Simulation summary

## cubic RuSrO<sub>3</sub> [Pm-3m]
r2SCAN results
near-Fermi-level density of states (DOS, window half-width ≈ 0.2 eV): 0.235 states/eV per atom
electron spin polarization in an energy window around E<sub>F</sub>: -59.77 %
largest on-site spin moment: 1.626 μ_B
measured: RuSrO3 (perovskite, Pnma): ordered moment 1.4 μB (for Ru, neutron diffraction)

## TaSSe [P3m1]
PBE+D3(BJ) results
near-Fermi-level density of states (DOS, window half-width ≈ 0.2 eV): 0.493 states/eV per atom
mean Fermi velocity ⟨v<sub>F</sub>⟩: 5.357 10⁵ m/s

## cubic perovskite BaRuO3 [Pm-3m]
AM05 results
near-Fermi-level density of states (DOS, window half-width ≈ 0.2 eV): 0.775 states/eV per atom
electron spin polarization in an energy window around E<sub>F</sub>: 5.25 %
largest on-site spin moment: 0.695 μ_B

## Zr<sub>5</sub>CN<sub>4</sub> [R-3m], at 2 gigapascals
LDA results
near-Fermi-level density of states (DOS, window half-width ≈ 0.2 eV): 0.319 states/eV per atom

## PtPdSi2 [P21/m], +2.4% uniaxial strain along [001]
PBE results
near-Fermi-level density of states (DOS, window half-width ≈ 0.2 eV): 0.279 states/eV per atom

## intermetallic Ru<sub>2</sub>FeTa [Fm-3m]
LDA results
near-Fermi-level density of states (DOS, window half-width ≈ 0.2 eV): 0.842 states/eV per atom
mean Fermi velocity ⟨v<sub>F</sub>⟩: 2.958 10⁵ m/s
electron spin polarization in an energy window around E<sub>F</sub>: -13.23 %
largest on-site spin moment: 3.037 μ_B

## titanium tantalum palladium silicide (Ti<sub>2</sub>TaPd<sub>3</sub>Si<sub>3</sub>) [Amm2], under +4.5% shear between [010] and [100]
PBEsol results
near-Fermi-level density of states (DOS, window half-width ≈ 0.2 eV): 0.487 states/eV per atom
E<sub>strained</sub> − E<sub>unstrained</sub>: 11.68 meV atom⁻¹
shear stress: 5.661 GPa

## NbWSe3Te [P3m1], +2.25% biaxial strain in the (0001) plane
r2SCAN+rVV10 results
near-Fermi-level density of states (DOS, window half-width ≈ 0.2 eV): 0.520 states/eV per atom